crystal	space group	theory	remark	ΔH_mix relative to Mg3S2Se (P31m) and Mg3S2Te (P31m) [meV per atom]
Mg6S4TeSe	P3	DFT-PBE	doubtful: it includes the strain energy of another functional's geometry	-0.744